Simulation summary

vdW-DF-cx predicts that Rb2Na12Sr3Te10 (R-3m) has a crystallographic density Dx of 3.48 g cm⁻³ and an energy relative to competing phases of 99 meV per atom.

r2SCAN+rVV10 gives the (1 1 2) Rb3BAs2 surface (Immm) (remark: perhaps lowered by a distortion) a surface energy of 0.28 J m⁻².

r²SCAN predicts that RaAg2GeSe4 (I-42m) (face: (0 0 1)) has a minimum surface energy among terminations of the (001) plane of 0.30 J m⁻².

r2SCAN+rVV10 predicts that TiWCS2 (P3m1) has a formation energy of -0.97 eV atom⁻¹.

r²SCAN predicts that NbSiAs (P4/nmm) (partner: Cu(001), face: (0 0 1)) has a r2SCAN work of adhesion to Cu(001) of 2.30 J m⁻², a ratio of work of adhesion to work of cohesion for the interface with Cu(001) (DFT-r2SCAN) of 0.66 and a r²SCAN-calculated excess energy per unit area of the interface with Cu(001) of 0.37 J m⁻².

RPBE gives the (1 0 3) LaPd2Ge2 surface (I4/mmm) a DFT-RPBE adsorption energy E_ads of C of 2.98 eV, a CH3 adsorption energy using the revised PBE functional of Hammer, Hansen and Nørskov of 0.91 eV and a ΔE(*C) − ΔE(*CH3) (GGA-RPBE) of 2.07 eV.

HSE06 gives CuHf3V8O24 (P-1) a calculated band-gap energy of 2.15 eV.

rev-vdW-DF2 gives TiTaS4 (Cc) a volume per atom of 19.6 Å^3/atom.

HSE06 gives CaGaB3O7 (Cmme) a HSE06 Fermi surface complexity factor for electrons of 1, a HSE06 conduction-band effective mass in the light-mass direction of 0.58 m0, a largest principal electron effective mass (HSE06) of 0.63 m0, a minimum vertical separation between the two lowest conduction bands near the CBM (HSE06) of 1.04 eV, an assured Fermi surface complexity factor for electrons from HSE06 of 1 and an assured electron DOS mass mde calculated with the HSE06 hybrid functional of 0.59 m0.

r²SCAN predicts that CsScReIr4As2 (P4/mmm) has a magnetic moment of 0.00 μ_B/atom.

HSEsol predicts that Ga2ZrSe4 (P3m1) has a magnetic moment of 0.00 μ_B/atom.

HSE06 predicts that AlB31N32 (P-43m) has a calculated band-gap energy of 5.67 eV.

r²SCAN predicts that the (11-20) Re7MnB16 surface (P-6m2) has a vacuum work function of 4.86 eV.

r²SCAN gives Sc2HfNi4Ge2Si2 (Immm) a volume per atom of 14.3 Å^3/atom.

PBEsol predicts that YPt4Zn (F-43m) has a calculated band-gap energy of 0.00 eV.

r²SCAN gives the (10-14) surface of Sc2CS (R-3m) a surface energy of 0.97 J m⁻².

r²SCAN gives the (3 3 1) Heusler ScPd2Sn surface a vacuum work function of 4.32 eV.

r2SCAN+rVV10 predicts that BiSb3S6 (P2_1/m) has a crystallographic density Dx of 5.14 g cm⁻³, an energy relative to competing phases of 2 meV per atom and a cohesive energy of 3.29 eV atom⁻¹.

r2SCAN with spin-orbit coupling predicts that SrSnTe2 (Pm) (temperature: 300, doping: 20) has a transport effective mass of electrons for n = 10²⁰ cm⁻³ at 300 K of 0.29 m0, a power factor S²σ at optimal electron doping at 300 K for a relaxation time of 10 fs of 2.2 μW/(cm K²), a best-axis power factor S²σ at optimal electron doping at 300 K for a relaxation time of 10 fs of 3.5 μW/(cm K²), a transport effective mass of holes for p = 10²⁰ cm⁻³ at 300 K of 0.31 m0, a power factor S²σ at optimal hole doping at 300 K for a relaxation time of 10 fs of 7.3 μW/(cm K²) and a peak thermoelectric power factor (PF) for holes along the most favourable axis at 300 K with a constant relaxation time of 10 fs of 12.8 μW/(cm K²).

r2SCAN+rVV10 predicts that the (20-1) surface of La3RhC4 (C2/m) has a vacuum work function of 3.00 eV.

r²SCAN gives Na4Sb2O5 (P1) a magnetic moment of 0.00 μ_B/atom.

r2SCAN+rVV10 gives Cs2Ba3Ag3Au15 (R3m) a magnetic moment of 0.00 μ_B/atom.

r2SCAN+rVV10 predicts that Na2Sr3YCuZn4Si5 (R3m) has a B0 of 46 GPa.

r²SCAN predicts that the (0 1 0) LaY3Hf2Ta2N10 surface (Pm) has a VBM depth below vacuum of 3.57 eV.